DFT results

Calculations on a Hf atom (in C6H17HfN3; bonded to 3 N and C, and to 2 O of the surface) of the adsorbed product of the step O-Hf(NMe2)3* + O → O-Hf(NMe2)2(NMeCH2)* + OH (earlier: Hf(NMe2)4 binds at O-H and loses NMe2 as HNMe2) on hydroxyl-covered monoclinic HfO2(-111) with OH densities of 2.3 nm⁻² (terminal) and 2.3 nm⁻² (bridging) (surface concentration Γ = 0.76 nm⁻²) with HSE06 ΔSCF on r2SCAN+rVV10 geometries (remark: not checked against measurements; the product may have lower forms; less sure for a transition metal in a compound) yield a Hf 4f7/2 chemical shift ΔEB relative to Hf with 4 N nearest neighbours in Hf(NMe2)4 vapour of 0.38 eV.